First-principles data

[DFT (PBEsol)] Bi2SnO5 (#36): E_onset (α = 10 μm⁻¹) = 2.854 eV, reflectance at 589 nm = 21.70 %, n(589 nm) = 2.740, imaginary part of the refractive index at 589 nm = 0.100, n(193 nm) = 2.533, imaginary part of the refractive index at 193 nm = 1.584
[mBEEF] HfCrAlC (#187), neutral Al_i center, cell size N_atoms = 32: mean density of states in a window of roughly ±0.4 eV centred on EF = 0.322 states/eV per atom, near-EF spin polarization = 10.27 %, maximum local spin moment = 2.313 μB
[r2SCAN meta-GGA] AlBiO4 (#65): E_form = -1.8 eV/atom
[HSEsol] (001)-oriented VAlF5 surface (#71), 7.6 Å slab (remark: doubtful: it includes the strain energy of another functional's geometry): surface energy = 1.0 J/m²
[HSE06 hybrid DFT] AgInHfS4 (Imma), Pb substituting for In, 1 in 4: substitution energy E_sub = 1.4 eV
[SevenNet-l3i5+D3(BJ) (machine-learned potential)] ZrPt3S3Se5 (#6), Cl_S center (next to 2 Pt and 1 Zr), 1-in-6 replacement: substitution energy E_sub = -0.6 eV
[HSE06 hybrid DFT] TiIrRhIn (#119), Sn_In center, 1-in-8 replacement: mean density of states in a window of roughly ±0.4 eV centred on EF = 0.255 states/eV per atom
[DFT (PBEsol)] U3Sb4 (I-43d), Ge substituting for Sb, 3.12% Ge (remark: doubtful: the moment doesn't fit the electron count, so bands are partly filled on this k-mesh): M_tot per cell = 46.86 μB, maximum local spin moment = 1.844 μB
[DFT-LDA] (010)-oriented SrBiO2Cl surface (#11), 4.2 Å slab: electron affinity χ = 3.1 eV
[HSE06 hybrid DFT] Hf3Zr3Ti2N8 (#8), neutral v_Ti center (site 2 of 2), supercell size: 48 atoms, reference: pure elements (remark: doubtful: it includes the strain energy of another functional's geometry): E_form = 2.2 eV
[DFT-LDA] Ba2Zn (I4/mcm) (remark: without LO-TO splitting): maximum zone-center phonon frequency (no LO-TO splitting) = 119 cm-1
[WC] Ti8Si (I4/mmm) (remark: doubtful: it includes the strain energy of another functional's geometry): E_form = -0.2 eV/atom
[DFT (PBEsol)] Mn2Ga2Ge (#164), neutral Ge_i center, cell size N_atoms = 30: mean density of states in a window of roughly ±0.4 eV centred on EF = 0.563 states/eV per atom, near-EF spin polarization = 0.41 %, M_tot per cell = 23.06 μB, maximum local spin moment = 2.355 μB
[DFT (PBEsol)] ordered PbS0.75Se0.25 (#166): theoretical highest occupied to lowest unoccupied eigenvalue gap = 0.181 eV
[r2SCAN meta-GGA] Ti3Rh2NiGaAl2 (Amm2), Nb substituting for Ti (site 1 of 2), 16.7% Nb: unit cell dimension a = 3.001 angstrom, unit-cell parameter b = 12.34 angstrom, length of lattice vector c = 7.111 angstrom, avg. dopant–NN distance (13 neighbors) = 2.831 angstrom, volume change per atom = 0.487 %
[SCAN+rVV10] Rb4CdZnSn2 (C2/m) (remark: doubtful: it includes the strain energy of another functional's geometry): E_form = -0.2 eV/atom